Calculations on Ru2Pt [P-6m2, #187] with PBEsol+DMFT (remark: doubtful: differences from other cells or methods may come from unequal k-meshes, smearings or other settings) yield a mass enhancement factor of 1.161.